DFT (PBEsol) predicts that Hf substituting for Sc in ScAlO3 (R3c) (1 in 8) has a lattice constant a of 5.079 Å, a lattice constant c of 13.18 Å, a mean distance from the doped site to its 6 nearest neighbours of 2.103 Å and a change in volume per atom of 0.690 %.